DFT results

With r²SCAN, we obtain for Ga2InN2Sb [Cm] a formation enthalpy of -0.03 eV per atom. With r²SCAN, we obtain for GeTa3C3Sn [Amm2] a formation enthalpy of 0.28 eV per atom. With SevenNet-l3i5 (machine-learned potential), we obtain for Ba2SeS2 [Cmc21] a formation enthalpy of -1.62 eV per atom. With vdW-DF, we obtain for SrYAuS3 [Cmcm] (remark: doubtful: it includes the strain energy of another functional's geometry) a formation enthalpy of -1.77 eV per atom. With SCAN, we obtain for CrFeCoSi [F-43m] (remark: doubtful: it includes the strain energy of another functional's geometry) a formation enthalpy of -0.31 eV per atom. With PET-OMAD-S (machine-learned potential), we obtain for ordered In0.5Al0.5Te [C2/m] a formation enthalpy of -0.24 eV per atom. With PET-OMat-S (machine-learned potential), we obtain for HfW2Si2C5 [R3m] a formation enthalpy of 0.22 eV per atom. Calculations on CuC2N2S2 [P-1] with vdW-DF-C09 (remark: doubtful: it includes the strain energy of another functional's geometry) yield a formation enthalpy of 0.28 eV per atom.